Compound	Space group	System	Functional	Lowest q = 0 optical phonon frequency ν_opt (minus sign if imaginary) [1/cm]
orthorhombic La3YBi4	No. 65	[100], [001] shear strain component = +6.75%	DFT (r2SCAN)	44.21